Computed values

Zn6TiO8 (No. 225) was studied in PBEsol, where its compression modulus equals 160 GPa. Within SevenNet-l3i5 (machine-learned potential), AgGa4AlSe8 (No. 111) is found to have a compression modulus of 30 GPa.